Simulation summary

Crystal	Symmetry	Theory	Enthalpy of formation [eV/atom]	expt.
monoclinic V2MnGa2	C2/m	r2SCAN meta-GGA	-0.2	-
rhombohedral Tm(HCO2)3	R3m	r2SCAN meta-GGA	-1.5	-
Cr2Fe	P-1	r2SCAN meta-GGA	0.3	-
CaAg2Ge	Cmc21	r2SCAN meta-GGA	-0.3	-
monoclinic RbGeSbTe3	P21/m	r2SCAN+rVV10	-0.4	-
monoclinic RhI3	C2/m	r2SCAN+rVV10	-0.4	formation enthalpy -40 kcal/mol (298 K)
TiGa2	I41/amd	r2SCAN meta-GGA	-0.5	-
tetragonal CaPt2ZnSi	P4/nmm	r2SCAN meta-GGA	-0.9	-